* ScGaAlN3 (space group No. 156), neutral N self-interstitial, 36-atom cell, from the pure elements: PET-OMat-S (machine-learned potential) formation energy 2.52 eV